Simulation summary

According to HSE06, SrNiSb2O6 in R3 has a conduction-band effective mass of 1.09 m₀.